Simulation summary

Task: estimate the r²SCAN+rVV10 result for PF₅ on α-cristobalite SiO₂(101) with 4.9 single silanols per nm² (adsorbed as the whole molecule, 0.61 per square nanometre) (remark: at best metastable, as a reacted form is lower in r2SCAN+rVV10).
Answer: d_min(P_ads-O_surf) 1.97 Å, shortest O-H···F hydrogen bond length, from surface H to acceptor F 1.86 Å and maximum change in P–F bond length upon adsorption 0.073 Å